Within DFT-r2SCAN, silver magnesium tin sulfide (Ag2MgSnS4) (I-4) is found to have a largest linear electro-optic coefficient of 3.71 pm/V, a max. electro-optic FOM (n³r) of 52.8 pm/V and a largest n³r divided by the dielectric constant along the field of 6.28 pm/V.

Within DFT-r2SCAN, NaPO3NH3 (P63) is found to have a largest linear electro-optic coefficient of 2.19 pm/V, a max. electro-optic FOM (n³r) of 8.12 pm/V and a largest n³r divided by the dielectric constant along the field of 1.59 pm/V.

wurtzite ZnTe (P63mc) was studied in r²SCAN and r²SCAN+rVV10, where its largest linear electro-optic coefficient equals 4.16 pm/V, its max. electro-optic FOM (n³r) equals 89.8 pm/V and its largest n³r divided by the dielectric constant along the field equals 8.73 pm/V.

Within r²SCAN and r²SCAN+rVV10, BaTeS2 (Imm2) is found to have a largest linear electro-optic coefficient of 4.70 pm/V, a max. electro-optic FOM (n³r) of 57.2 pm/V and a largest n³r divided by the dielectric constant along the field of 6.90 pm/V.